First-principles data

Q: What does hybrid DFT (HSE06) give for a regular Hf-O bond near the interface of HfO₂ on Ge(001) (1.8 Å into the amorphous HfO2 from interface 1, the upper (001) face of Ge against HfO2, total charge 0, reaction: among the atoms of Hf-O + HF, a step that breaks O-Hf, O-Hf, O-Hf, O-Hf, Hf-O and O-H and forms O-Hf and O-H) (remark: one path at one site in one model; not checked against measurements)?
A: The E_IS − E(site⁰) − E(HF, gas) is -1.38 eV and the FS energy referenced to the separated reactants, neutral site and gas-phase HF is -1.98 eV.

Task: estimate the RPBE result for a regular Hf-O bond near the interface of amorphous HfO2 on monolayer MoS2 (2.1 Å into the amorphous HfO2 from interface 1, total charge 0, reaction: Hf-O + HF → Hf-F + H-O) (remark: one path at one site in one model; the start was held apart, and is no minimum; not checked against measurements).
Answer: E_IS − E(site⁰) − E(HF, gas) 1.15 eV